Simulation summary

Ga1 La2 N3 (C2/c) | r2SCAN | shear modulus 64 GPa | Young's modulus 166 GPa